{"formula": "CuSiP2", "sg": "I-42d", "case": "on the lattice of CuGeP2", "xc": "PET-MAD-S 1.6 (machine-learned potential)", "remark": "without LO-TO splitting", "top zone-centre optical mode [cm⁻¹]": 419}